Calculated properties

Si(111) slab with Cl surface coverage of 11.7 atoms per square nanometre, built from the bare (2×2) surface with adatoms and rest atoms, removal of one surface atom as SiCl3(g), 1.53 nm² cell; rev-vdW-DF2//r²SCAN+rVV10 (remark: not checked against measurements; a rebuilt layer, which a real surface needn't reach; an upper bound); ΔE<sub>removal</sub> at the most favorable site found, with any ligands drawn from the surface 1.92 eV
α-cristobalite SiO<sub>2</sub>(101) surface with 4.9 single silanol groups per nm², band of the O-H stretch of hydrogen-bonded OH bonded to Hf (mixed with the O-H stretch of weakly hydrogen-bonded OH bonded to Si; one mode per cell) at the reacting site after the step O-HfBr3* + H2O → O-HfBr2(OH)* + HBr (earlier: HfBr4 binds at O-H and loses Br as HBr), 1.6 nm² cell; DFT (PBEsol) (remark: the product may have lower forms); mean bond distance of the stretching bonds 0.987 Å
gaseous Rh(PF3)4, name: tetrakis(trifluorophosphine)rhodium; binary-encounter-Bethe (BEB) theory on G0W0 levels//ωB97X-D3(BJ) (remark: not checked against measurements); total ionisation cross section σ<sub>ion</sub> for 8 eV electrons 0.000223 Å²; total ionisation cross section σ<sub>ion</sub> for 10 eV electrons 0.233 Å²; total ionisation cross section σ<sub>ion</sub> for 12 eV electrons 0.950 Å²; total ionisation cross section σ<sub>ion</sub> for 15 eV electrons 2.27 Å²; total ionisation cross section σ<sub>ion</sub> for 20 eV electrons 5.95 Å²; total ionisation cross section σ<sub>ion</sub> for 30 eV electrons 14.7 Å²
AbBcBbA BcCaCcB-stacked bilayer WSi<sub>2</sub>N<sub>4</sub> with parallel layer orientation, at -4% biaxial strain, sites lettered from the bottom, anions in capitals; rev-vdW-DF2 (remark: not checked against measurements); valence band maximum with respect to the top-surface vacuum level -5.748 eV; vacuum-aligned CBM (top-side vacuum reference) -3.230 eV
amorphous In-Ga-O with In:Ga = 1:5, O atom (neighbours Ga at 1.88 Å (which has 4 O), Ga at 1.89 Å (5 O), Ga at 1.91 Å (5 O)), defect-free, quenched sample 5, 1 eV broadening, energy scale calibrated to ZnO's measured peak; r²SCAN with half a core hole (remark: not checked against measurements; a learned potential made the glass); σ<sub>peak</sub> (O K-edge absorption, 1st of 3 peaks) 1.45 Mb; oxygen K-edge photoabsorption cross section at peak 2 of 3 0.81 Mb; σ<sub>abs</sub> at the 3rd of 3 O K-edge peaks 0.56 Mb
α-Al2O3 [R-3c], Rh on Al's site, charge -1, spin 1/2, about C1 symmetry, nucleus: O with 3 Al at 1.78 to 1.93 Å and 1 Rh at 2.21 Å, 2.21 Å from the atom with the most spin; HSE06 hybrid DFT; smallest-magnitude principal value of the ¹⁷O hyperfine tensor -63.7 MHz; oxygen-17 hyperfine interaction tensor eigenvalue with the middle absolute value -63.8 MHz; oxygen-17 hyperfine interaction tensor eigenvalue farthest from zero -112 MHz; core contribution to the ¹⁷O Fermi contact term 12.2 MHz
m-zirconia, point defect Os<sub>Zr</sub>, charge +3, spin 1/2, about C1 symmetry, nucleus: O with 1 Os at 1.84 Å and 2 Zr at 2.33 to 2.34 Å, 1.84 Å from the atom with the most spin; HSE06 hybrid DFT; isotropic part of the ¹⁷O hyperfine tensor -8.09 MHz; ¹⁷O anisotropic HFCC A<sub>aniso</sub> (A∥ = A<sub>iso</sub> + 2A_aniso) -18.7 MHz; ¹⁷O NQCC -6.05 MHz; quadrupolar asymmetry parameter η<sub>Q</sub> 0.47; net spin within the atom's Voronoi cell 0.104 electrons; N<sub>s</sub>↑ − N<sub>s</sub>↓ in the atom's PAW sphere 0.002 electrons
amorphous In-Ga oxide (In:Ga = 2:1), O atom (bonded to 4 In; to 4 In and 1 Ga without the defect; 2.68 Å from the defect) at an O vacancy holding two H (charge +2; as one H on metal and a hydroxyl; the missing O was bonded to 1 In and 2 Ga; nearest metals Ga at 2.0 Å, Ga at 2.1 Å, In at 2.4 Å, In at 3.0 Å and Ga at 3.7 Å); r2SCAN meta-GGA (remark: such values missed their lab check; a learned potential made the glass; the sign means little, as η is near 1); ¹⁷O quadrupole coupling constant (C_Q) -1.28 MHz; η<sub>Q</sub> 0.93
NO adlayer on Al-terminated Ni<sub>2</sub>Al<sub>3</sub>(10-11), 1.21 nm² cell; RPBE//rev-vdW-DF2 (remark: not checked against measurements; at best metastable in rev-vdW-DF2; lies above a mixture of thinner and denser layers in rev-vdW-DF2); mean energy of adsorption per adsorbed species at 8.3 nm⁻² (more negative = stronger binding, zero = unbound) -2.70 eV
heavily doped Si (Fd-3m) with S substituting for 0.781% of the host atoms (3.9×10²⁰ cm⁻³), periodic array of neutral dopants, at the undoped r2SCAN lattice, no spin-orbit coupling; LAK on r²SCAN geometries (remark: not checked against measurements; its carriers are neither clearly free nor bound); doping-induced valence band edge shift (aligned at the host cores) -0.042 eV; valence-band-edge spectral weight after doping 97 %; atom-projected weight of S at the valence band edge E<sub>V</sub> 0.6 %
bixbyite indium oxide, (H<sub>i</sub> + C<sub>O</sub>) complex, net spin 1 μB at charge 0 and 0 μB at charge -1; DD-r²SCAN (remark: one charge is never the lowest (negative U); the carrier changes its orbital on the way; the host also self-traps holes; from an extrapolated curve; such barriers missed their lab check, and real ones can be far lower); classical hole capture barrier at charge -1 from the configuration coordinate diagram 1.83 eV
La interstitial in a-CaMgSi<sub>2</sub>O<sub>6</sub>, Fermi level at mid-gap; PBEsol on r²SCAN geometries (remark: not checked against measurements; a learned potential made the glass); equilibrium charge state 3 e
H/Rh(100) with 27.9 H atoms nm⁻² adsorbed on the originally clean surface, reaction 1/2 H2(g) → H(surface), 1.15 nm² cell; RPBE//r²SCAN+rVV10 (remark: r2SCAN+rVV10 missed its lab check; r2SCAN+rVV10's magnetism here may be an artefact); avg. reaction energy, zero to current coverage -0.19 eV; average ΔE of reaction over the coverage range from 20.9 per nm² to the present coverage 0.02 eV
diffusion of the interstitial C in bulk C54 TiSi2; DFT (PBEsol) (remark: the same calculation in r2SCAN missed its lab check); migration activation energy 0.94 eV
reaction Co(EtCp)2(g) + 4 chd(g) → Co(s) + 19/3 C6H6(g) + 6 H2(g), chd: 1,3-cyclohexadiene; rev-vdW-DF2 (remark: this method missed its lab check, putting depositions too far uphill); reaction energy (electronic) -0.45 eV; reaction free energy at 200 °C with each gas at 1 bar -5.76 eV; reaction free energy at 300 °C with each gas at 1 bar -6.61 eV; reaction free energy at 400 °C with each gas at 1 bar -7.48 eV
Hf(NH)Br<sub>3</sub>* → Hf(NH)Br<sub>2</sub>* + Br* on Hf/N-terminated HfN(100); harmonic transition-state theory on rev-vdW-DF2 (remark: this method missed its lab check on barriers); log10(k<sub>f</sub>/s⁻¹) at 200 °C 5.3; log10(k<sub>f</sub>/s⁻¹) at 300 °C 6.6; log10(k<sub>f</sub>/s⁻¹) at 400 °C 7.5; log10 of the reverse rate coefficient in s⁻¹ per surface site at 300 °C, for unit coverages of the reacting species 11.2
(CH₃)₂NNH₂* → N(CH₃)₂* + NH₂* on NH-precovered Mo(110) (10.7 NH/nm²), slab cell with a surface area of 1.12 nm²; rev-vdW-DF2 (remark: this method missed its lab check on clean surfaces' barriers; any barrier to entering the layer is left out; further bonds break past the saddle); E<sub>a</sub>,app (from the gas-phase reactant) 0.11 eV
monoclinic HfO2 [P21/c], Lu on Hf's site next to Ta on Hf's site, charge 0, atom: Ta with 7 O at 1.91 to 2.21 Å, part of the defect; HSE06 ΔSCF on r²SCAN geometries (remark: such values missed their lab check, which had only other elements; the frozen core may make Ta's shifts 10 to 20% too large); Ta 4f core-level binding energy shift relative to substitutional Ta on the Hf site in charge state +1 -0.30 eV
ZrO<sub>2</sub> + 6.25 at.% Mg (cation basis), orthorhombic Pbca, antipolar, with 3.12% of O sites empty to balance the dopant charge, clamped to the polar phase's (001) plane at -2% biaxial strain, in its own lowest orientation, one quasi-random Zr30Mg2O62 cell; HSE06 on r²SCAN+rVV10 geometries (remark: not checked against measurements); E − E(monoclinic film) 19.7 meV per formula unit
amorphous Ga-Zn-O with Ga:Zn = 1:2, O atom (bonded to 4 Zn; 2.97 Å from the defect) at interstitial H (charge -1; as H on metal; nearest metals Zn at 1.7 Å, Zn at 1.8 Å, Zn at 1.9 Å, Zn at 2.6 Å and Zn at 3.3 Å); LAK on r²SCAN geometries (remark: such values missed their lab check; a learned potential made the glass; usually not the lowest form at this charge); ¹⁷O quadrupole coupling constant (C_Q) 3.56 MHz
interstitial O in amorphous In-Ga-Zn oxide (In:Ga:Zn = 2:1:1), mean over sites; DD-PBE0 (remark: a learned potential made the glass; not checked against measurements; it may sooner change its charge at most sites; a lower hop is often missed); lowest single-hop barrier (charge -2, the spare oxide ion moves on) 0.93 eV; lowest single-hop barrier (charge 0, the O-O bond passes to another pair of O) 1.46 eV
SiH<sub>2</sub>OH* dissociation to SiHOH* and H* on Mo/Si-terminated t-MoSi<sub>2</sub>(110); optB88-vdW//rev-vdW-DF2 (remark: the same calculation in rev-vdW-DF2 missed its lab check); activation energy (E<sub>a</sub>) relative to the adsorbed reactant state 0.76 eV
the reaction CH3OH* → CH2OH* + H* on Ir(111) precovered with 7.8 Cl per nm², 1.03 nm² cell; rev-vdW-DF2 (remark: the barrier may be too high, as the path starts above the reactants' lowest state; the layer rearranges into a higher form than its reference, and a lower one may exist; the search may have missed a lower arrangement of the layer); breaking C-H bond distance at the TS 1.68 Å; transition-state imaginary-mode wavenumber with immobile slab atoms, sign dropped 559 1/cm; net adsorbate charge at the transition state from Bader analysis 0.25 e; ZPE difference between transition state and initial state -0.14 eV
MoC [P-6m2], Mn migration by the vacancy mechanism, on C's site, paired with a vacancy of C; optB86b-vdW on r²SCAN geometries (remark: the same calculation in r2SCAN missed its lab check); activation energy of diffusion at a fixed vacancy concentration 2.15 eV